{"compound": "monoclinic Cu2In2SeS3 (30-1) surface", "space_group": "C2", "method": "r2SCAN+rVV10", "surface energy σ [J/m2]": 0.67}
{"compound": "orthorhombic CdBeTe2", "space_group": "Pna21", "method": "r2SCAN+rVV10", "flatness of the equilibrium crystal habit": 1.019, "Wulff-shape surface energy Σγ_hkl A_hkl/ΣA_hkl [J/m2]": 0.47, "nanoparticle formation energy (size 5 nm) [eV per atom]": -0.365}
{"compound": "Ru3Pt", "space_group": "P-6m2", "method": "r2SCAN", "ρ [g/cm^3]": 14.81, "decomposition energy (negative if stable) [meV per atom]": 22, "atomization energy per atom [eV per atom]": 6.14, "DOS at the Fermi level [per eV per atom]": 0.76}
{"compound": "orthorhombic RhSnS", "space_group": "Pbca", "method": "r2SCAN", "atomic volume [A^3/atom]": 18.6}